formula & space group & theory & result & experimental value \\
\hline
NaCl-type KBr & - & PET-OMAD-S (machine-learned potential) & bulk modulus B0 15 GPa & bulk modulus = 15.2 GPa (NaCl type, mean cation polyhedral modulus, equals crystal's by symmetry) \\
MoTiN & I-4m2 & DFT-PBEsol & C33 288.4 GPa; C44 105.7 GPa; Poisson's ratio from the Hill-averaged bulk and shear moduli 0.283; polycrystalline longitudinal sound velocity 7.308 km/s; transverse acoustic velocity vT in polycrystalline form 4.020 km/s; Debye temperature derived from elastic moduli 587.7 K & - \\